Computed values

BeO (space group P42/mnm)
functional: mBJ
median energy of the optical transitions: 16.87 eV

BaSrLa2Cu2S6 (space group Amm2)
functional: TPSSh
median energy of the optical transitions: 6.516 eV

ordered Sc0.375Ga0.625N (space group I-4m2)
functional: LAK
median energy of the optical transitions: 6.922 eV

SnPb5S3TeSe2 (space group Cm)
functional: DFT-r2SCAN
median energy of the optical transitions: 2.871 eV
energy of mixing from SnPb5S3Te3 and SnPb5S3Se3 in the Cm structure: 1.238 meV/atom

beta-MoSi2 (space group P6222)
functional: HSE03
median energy of the optical transitions: 3.718 eV

Ca3TeC3 (space group P-6m2)
functional: MGGAC
median energy of the optical transitions: 5.696 eV

Ag2B2TeSe3 (space group P1)
functional: DFT-HSE06
median energy of the optical transitions: 5.337 eV

Sc2NbVO8 (space group Amm2)
functional: DFT-PBEsol
median energy of the optical transitions: 6.802 eV
energy of mixing from ScVO4 and ScNbO4 in the Cmcm structure: 6.115 meV/atom

Bi4YIn3O12 (space group P1)
functional: DFT-HSE06
median energy of the optical transitions: 7.494 eV

CsRbI2Cl12 (space group R-3m)
functional: DD-RSH-CAM
median energy of the optical transitions: 6.595 eV

MgSbSe3 (space group R-3)
functional: rev-vdW-DF2
median energy of the optical transitions: 2.996 eV

MgGa2SnN4 (space group Pmm2)
functional: DFT-HSE06
median energy of the optical transitions: 8.173 eV